Computed values

| compound | symmetry | functional | remark | electronic thermal conductivity by Wiedemann Franz at 300 K [W/(m K)] | bulk over shear modulus | longitudinal sound speed [km/s] | transverse sound speed [km/s] | mean sound speed [km/s] | Debye temperature [K] | minimum lattice thermal conductivity [W/(m K)] |
|---|---|---|---|---|---|---|---|---|---|---|
| Mg23La6P | Fm-3m, No. 225 | r2SCAN | metallic, and in good metals electrons carry most of the heat | 6.5 | 1.84 | 4.82 | 2.71 | 3.01 | 302 | 0.65 |
| NiHf6Sb2 | P-62m, No. 189 | r2SCAN | metallic, and in good metals electrons carry most of the heat | 16 | 1.71 | 4.38 | 2.51 | 2.79 | 303 | 0.70 |